Simulation summary

delafossite CuGaO2 (R-3m) by GGA-PBE => formation energy -1.30 eV atom⁻¹
Eu2CoSi2O7 (P-421m) by r2SCAN+U => theoretical density 5.34 g cm⁻³, decomposition energy ΔEd (compound minus competing phases) 59 meV/atom
Ac2AlTiO6 (I4/mmm) by r2SCAN+U => maximum on-site magnetic moment 0.67 μB, saturation magnetization 0.00 T, energy of the lowest non-ferromagnetic order relative to the ferromagnetic state -9.6 meV per magnetic atom
AgNiF4 (P21/c) by HSE06 hybrid DFT => maximum on-site magnetic moment 1.74 μB, saturation magnetization 0.00 T, energy of the lowest non-ferromagnetic order relative to the ferromagnetic state -8 meV per magnetic atom